Simulation summary

* ordered Mg$_{0.5}$Zn$_{0.5}$In$_2$O$_4$ in F$\bar{4}$3m, ε_[111] = -1.5%, uniaxial: PET-OMAD-S (machine-learned potential) E$_{strain}$ 1.609 meV/atom, longitudinal stress in uniaxial tension (+) or compression (−) -2.703 GPa
* Ti2ZnGe3 in Amm2, +2% biaxial strain in the (100) plane, other dimensions held: PET-OMAD-S (machine-learned potential) E$_{strain}$ 9.014 meV/atom, average of the two in-plane principal stresses (tension taken as positive) 4.526 GPa
* Ba5Ta4O15 in P-3m1, +0.8% uniaxial strain along [1-100]: GGA-PBEsol E$_{strain}$ 0.561 meV/atom, longitudinal stress in uniaxial tension (+) or compression (−) 1.584 GPa
* tellurium dioxide (TeO$_2$) in Fdd2, under biaxial strain of +3% in the (001) plane: r²SCAN E$_{strain}$ 9.818 meV/atom, average of the two in-plane principal stresses (tension taken as positive) 3.155 GPa
* Hf$_2$Mo intermetallic in Cmcm, ε_[010] = +2%, uniaxial: MACE-MPA-0 (machine-learned potential) E$_{strain}$ 3.218 meV/atom, longitudinal stress in uniaxial tension (+) or compression (−) 2.646 GPa
* Mg2CdZn2O5 in R-3m, +0.75% uniaxial strain along [1-100]: r²SCAN E$_{strain}$ 0.348 meV/atom, longitudinal stress in uniaxial tension (+) or compression (−) 1.595 GPa
* VCa$_2$AsO$_7$ in Cm, ε_[100] = +1%, uniaxial: r2SCAN+D3(BJ) E$_{strain}$ 0.491 meV/atom, longitudinal stress in uniaxial tension (+) or compression (−) 1.103 GPa
* TiRu$_2$RhAl$_2$ intermetallic in Cmmm, ε_[010] = -1.2%, uniaxial: MACE-MPA-0 (machine-learned potential) E$_{strain}$ 1.926 meV/atom, longitudinal stress in uniaxial tension (+) or compression (−) -3.693 GPa
* ordered Sn$_{0.125}$Si$_{0.875}$ in R3, under biaxial strain of +4.5% in the (0001) plane: GFN1-xTB (tight binding) E$_{strain}$ 35.28 meV/atom, average of the two in-plane principal stresses (tension taken as positive) 5.646 GPa
* 4H-SnS2 in P63mc, +4.5% biaxial strain in the (0001) plane: DFT-LDA E$_{strain}$ 35.72 meV/atom, average of the two in-plane principal stresses (tension taken as positive) 5.468 GPa
* ordered Mg$_{0.6}$Zn$_{0.4}$Se in I$\bar{4}$m2, ε_[110] = +3%, uniaxial: GGA-PBEsol E$_{strain}$ 2.275 meV/atom, longitudinal stress in uniaxial tension (+) or compression (−) 1.038 GPa
* Rb$_3$CsTeHI in Imm2, shear strain of +1.5% between the [100] and [010] directions: GGA-PBEsol E$_{strain}$ 0.176 meV/atom, τ 0.092 GPa